{"compound": "α-cristobalite SiO2(101) with 4.9 single silanols per nm²", "system": "C atom (in C6H17N2OZr; bonded to 3 H and N; C-N 1.44 Å) of the adsorbed product of the step O-Zr(NEtMe)3* + H2O → O-Zr(NEtMe)2(OH)* + HNEtMe (earlier: Zr(NEtMe)4 binds at O-H and loses NEtMe as HNEtMe), coverage 0.61 per nm²", "method": "HSE06 ΔSCF on r²SCAN+rVV10 geometries", "remark": "its lab check passed, but had no case like this; the product may have lower forms", "C 1s XPS binding energy referred to the vacuum level of the surface before adsorption and calibrated to a single measured peak [eV]": 290.70}